DFT results

amorphous Si4O5N2, reaction Si-N + HBr → Si-Br + H-N of one molecule with one Si-N bond, at one 1.73 Å bond picked as typical, with the attacked Si bonded to 2 O and 2 N, and the leaving N to 3 Si at angles of 107° and 129° to the bond by r2SCAN+rVV10 (remark: a learned potential made the glass) => zero-point correction to the energy of the molecule beside the bond before it reacts (relative to the free gas and the empty glass) 0.05 eV
glassy SiO₂ of low density, reaction Si-O + NH3 → Si-NH2 + H-O of one molecule with one Si-O bond, at one 1.63 Å bond picked as typical, with the attacked Si bonded to 4 O, and the leaving O to 2 Si at an angle of 136° to the bond by r2SCAN+rVV10 (remark: the glass is a bond-switching model) => zero-point correction to the energy of the molecule beside the bond before it reacts (relative to the free gas and the empty glass) 0.15 eV, zero-point correction to the transition-state energy (relative to the free gas and the empty glass) 0.08 eV, zero-point correction to the reaction energy (from the free gas and the empty glass) 0.09 eV